Simulation summary

## gas-phase dissociative ionization e⁻ + SiF(NMe2)2 → SiF(NMe2) + NMe2⁺ + 2 e⁻
B2GP-PLYP-D3(BJ)//ωB97X-D3(BJ) results
remark: not checked against measurements; a ground state's spin is unsure; the ion is taken intact, though it has a lower isomer
thermodynamic threshold energy at 0 K: 10.72 eV

## the gas-phase addition Ta((CH3)3CN)(N(CH3)2)3 + SiH4 → TaH(SiH3NC(CH3)3)(N(CH3)2)3
ωB97X-D3(BJ) results
ΔS_rxn at 298 K and 1 bar: -173.9 J/(mol K)
ZPE correction to ΔH_rxn: 14.7 kJ/mol